Computed values

Compound	Space group	Functional	Result
Ni6PtSb	Fm-3m, #225	DFT (r2SCAN)	bare conduction-electron plasma energy E_p 3.86 eV; energy of the lowest plasmon mode 16.35 eV; plasmonic figure of merit −ε′/ε″ at 633 nm 0.66; opaque-surface solar absorptance α_sol 31 %; luminous transmittance T_lum for a 10 nm thin film 24 %; mean imaginary part of the interband dielectric function from 800 to 2500 nm 61
Mo5NiRh6	Immm, #71	DFT (r2SCAN)	bare conduction-electron plasma energy E_p 3.94 eV; lowest principal unscreened plasma frequency 3.19 eV; energy of the lowest plasmon mode 9.96 eV; plasmonic figure of merit −ε′/ε″ at 633 nm 0.23; opaque-surface solar absorptance α_sol 29 %; luminous transmittance T_lum for a 10 nm thin film 9 %
HgMo6S8	R-3, #148	DFT (r2SCAN)	bare conduction-electron plasma energy E_p 1.72 eV; energy of the lowest plasmon mode 22.08 eV; opaque-surface solar absorptance α_sol 58 %; luminous transmittance T_lum for a 10 nm thin film 27 %; hyperbolic bandwidth 0.00 eV; mean imaginary part of the interband dielectric function from 800 to 2500 nm 9.0
Nb5WMn4	P4/mmm	DFT (r2SCAN)	bare conduction-electron plasma energy E_p 4.87 eV; lowest principal unscreened plasma frequency 4.28 eV; energy of the lowest plasmon mode 21.56 eV; opaque-surface solar absorptance α_sol 38 %; luminous transmittance T_lum for a 10 nm thin film 11 %; hyperbolic bandwidth 0.00 eV
MgRh2Al2	P4/mbm	DFT (r2SCAN)	bare conduction-electron plasma energy E_p 5.22 eV; lowest principal unscreened plasma frequency 4.44 eV; energy of the lowest plasmon mode 18.53 eV; plasmonic figure of merit −ε′/ε″ at 633 nm 0.26; opaque-surface solar absorptance α_sol 43 %; luminous transmittance T_lum for a 10 nm thin film 34 %
Y3AuGa3	C2/m, #12	DFT (r2SCAN)	bare conduction-electron plasma energy E_p 2.43 eV; lowest principal unscreened plasma frequency 1.83 eV; energy of the lowest plasmon mode 13.43 eV; plasmonic figure of merit −ε′/ε″ at 633 nm 0.03; opaque-surface solar absorptance α_sol 47 %; luminous transmittance T_lum for a 10 nm thin film 34 %
PdAu2O4	P4/ncc, #130	DFT (r2SCAN)	bare conduction-electron plasma energy E_p 1.62 eV; lowest principal unscreened plasma frequency 1.12 eV; opaque-surface solar absorptance α_sol 64 %; luminous transmittance T_lum for a 10 nm thin film 47 %; hyperbolic bandwidth 0.00 eV; mean imaginary part of the interband dielectric function from 800 to 2500 nm 7.8
V12MoSi3	Pmmm, #47	DFT (r2SCAN)	bare conduction-electron plasma energy E_p 2.07 eV; energy of the lowest plasmon mode 21.44 eV; plasmonic figure of merit −ε′/ε″ at 633 nm 0.17; opaque-surface solar absorptance α_sol 34 %; luminous transmittance T_lum for a 10 nm thin film 16 %; hyperbolic bandwidth 0.00 eV